Computed values

We ran PBEsol on r2SCAN geometries on strontium interstitial in amorphous SiO2 (q = +2, mean over supercells) (remark: not checked against measurements; a learned potential made the glass) and found that its activation barrier for moving 10 Å from the ground-state site is 1.10 eV.
We ran r2SCAN meta-GGA on TiN in Fm-3m (under uniaxial strain perpendicular to (100), in-plane lattice parameters fixed) and found that its longitudinal stiffness coefficient in the linear elastic regime is 629 GPa.
When heavily cerium-doped β-Ga2O3 (C2/m) with dopants occupying 4.17% of the gallium sites (1.6×10²¹ atoms/cm³) (neutral dopants periodically arranged on Cs sites with 6-fold oxygen coordination, undoped lattice constants from r2SCAN, SOC omitted) is calculated with LAK on r2SCAN geometries (remark: not checked against measurements; one dopant per cell can't show mixed charge states; dopant states pin the Fermi level, so the carrier count is an estimate), the number of conduction electrons per impurity atom is 0.10.
We ran HISS on interstitial O in amorphous In-Zn oxide (In:Zn = 1:3) (at a site where it rests at charge 0 as a peroxide ion, with O bonded to Zn at 1.98 Å, In at 2.13 Å, and O bonded to Zn at 1.95 Å, Zn at 2.16 Å, Zn at 2.19 Å) (remark: a learned potential made the glass; not checked against measurements, and a related check on crystals missed; a single hole may be bound too weakly; one site in one model) and found that its defect correlation energy U_eff is -0.40 eV.
When a Cl atom (in ClMoO2; bonded to Mo) of reacted MoO2Cl2 (split into ClMoO2 (on O and Ru) and Cl (on Ru)) on (2×2)-O/Ru(0001) (0.25 ML, hcp hollow) (adsorbed at an areal density of 0.99/nm²) is calculated with r2SCAN ΔSCF on r2SCAN+rVV10 geometries (remark: not checked against measurements; other products may be lower), the BE(Cl 2p3/2) + Φ(adsorbate-free surface) − BE(Cl 2p3/2, Cl bonded to Mo in MoO2Cl2 gas) is -3.00 eV, the Cl 2p3/2 BE shift, initial-state part (adsorbate-free surface WF added, reference: Cl bonded to Mo in gas-phase MoO2Cl2) is -0.68 eV and the final-state relaxation contribution to the Cl 2p3/2 chemical shift from chlorine bonded to molybdenum in the free MoO2Cl2 molecule, vacuum-referenced by adding the adsorbate-free surface's work function is -2.32 eV.
We ran HSE06 hybrid DFT on N on O's site in MgO in Fm-3m (charge +1, spin 1, about D3d symmetry, nucleus: O with 6 Mg at 2.09 to 2.11 Å, 5.94 Å from the atom with the most spin, mean of 6 alike) and found that its ¹⁷O principal hyperfine coupling constant (smallest in magnitude) is 0.10 MHz, its intermediate-magnitude principal value of the ¹⁷O hyperfine tensor is 0.13 MHz, its ¹⁷O A-tensor eigenvalue of largest magnitude is -0.75 MHz and its core-polarisation term of the isotropic ¹⁷O HFCC is 0.20 MHz.
When an adlayer of atomic C on Si-terminated tetragonal MoSi2(112) (1.24 nm² cell) is calculated with optB88-vdW//rev-vdW-DF2 (remark: not checked against measurements; the surface itself rearranges), the ΔEf per adsorbate at 2.4 nm^-2 vs. CH4(g) and H2(g), mean is 2.20 eV and the ΔEf per adsorbate at 4.8 nm^-2 vs. CH4(g) and H2(g), mean is 2.23 eV.
We ran HSE06 hybrid DFT on a Si dangling bond (backed by three O) with added F near the interface of nitrided SiO2 on Si(001) (5.9 Å into the amorphous SiO2 from interface 1) (remark: one site in one model; the site was built around H, so may be tight; a lower structure may be missing; not checked against measurements) and found that its binding energy with respect to atomic F (positive = exothermic binding), q = 0 → 0 is 6.66 eV, its F detachment energy to a free atom (electron chemical potential at the Si valence band top, positive if bound) is 6.48 eV, its F detachment energy to a free atom (electron chemical potential at Si midgap, positive if bound) is 6.66 eV and its binding energy relative to an isolated F atom with the Fermi level at the Si conduction band minimum (positive = bound) is 6.66 eV.